First-principles data

formula; space group; case; method; remark; isotropic ¹¹B hyperfine coupling a [MHz]; axial ¹¹B hyperfine coupling b (A∥ = a + 2b) [MHz]
cubic BN; No. 216; boron–nitrogen divacancy (V_B–V_N), charge +2, spin 1, about C3v symmetry, nucleus: B with 4 N at 1.56 to 1.57 Å, 3.86 Å from the atom with the most spin, mean of 6 alike; HSE06 hybrid DFT; in a test radical the isotropic part was over 25% off the all-electron value; 0.60; 0.41